DFT results

Calculations on P63/mmc AgAlO2(11-20) on P63mc GaN(10-10) with r²SCAN+rVV10 with HSE06 band edges yield a valence offset (film less substrate) of -0.157 eV and a conduction offset (film less substrate) of -0.480 eV. With DFT (r2SCAN), we obtain for Ti₆Ga₂H in Fm-3m, #225 a density of 5.47 g/cm³, an energy above competing phases of -1 meV/atom, a cohesive energy of 4.42 eV/atom and a states at Fermi level of 0.53 per eV per atom. With r²SCAN with HSE06 band edges, we obtain for the interface between Ru and CdTe(110) (remark: this method failed a lab check: a barrier's change between two contacts on one III–V crystal; this method failed a lab check: a barrier's change between two nitrides or other such compounds on Si or Ge) an electron barrier of -0.0255 eV and a hole barrier of 1.27 eV. Calculations on Fm-3m RbF(100) on Fm-3m NaCl(100) with r²SCAN+rVV10 yield a work of separation of 0.384 J/m², a shortest distance across of 2.65 Å and an interface dipole of -1.82 eV. With DFT (r2SCAN), we obtain for Pt on SiGe(110) an interface energy of -3.43 J/m². With r²SCAN+rVV10 with HSE06 band edges, we obtain for Fm-3m Au(100) on Pnma NdScO3(101), fit 3 (remark: this method failed a lab check: a barrier's change between two metals on one substrate; 4f levels left out) an electron barrier of 3.75 eV and a hole barrier of 2.37 eV. Calculations on the hexagonal TaB₂(10-11)/cubic Ca₄Al₆O₁₃(100) interface, lattice match 2 with r²SCAN+rVV10 with HSE06 band edges (remark: this method failed a lab check: a barrier's change between two metals on one substrate) yield an electron barrier of 2.74 eV and a hole barrier of 2.86 eV. Calculations on TiO₂(101) [I4₁/amd] with a cubic Pd(100) overlayer, lattice match 3 with r²SCAN+rVV10 (remark: this method failed a lab check: work of separation) yield a work of separation of 1.10 J/m².